DFT results

HSE06 on r2SCAN geometries predicts that a Ga atom (neighbours O at 1.87, 1.88, 1.93, 1.94 and 2.11 Å; nearest metal Ga at 2.85 Å; 3.89 Å from the defect) at an O vacancy holding one H (charge 0; as H on metal; the missing O was bonded to 3 Ga; nearest metals Ga at 1.6 Å, Ga at 1.8 Å, Ga at 2.3 Å, Ga at 3.3 Å and Ga at 3.7 Å) in amorphous Ga2O3 (remark: not checked against measurements; a learned potential made the glass; this method's Ga and In couplings were 30 to 70% too small in two measured radicals; the isotropic part lacks core polarization; this form is never the stable one in HSE06) has a ⁶⁹Ga isotropic hyperfine coupling constant of 47.7 MHz, a smallest-magnitude principal value of the ⁶⁹Ga hyperfine tensor of 45.9 MHz, an intermediate-magnitude principal component of the gallium-69 hyperfine interaction of 46.1 MHz and a largest-magnitude principal value of the ⁶⁹Ga hyperfine tensor of 51.1 MHz.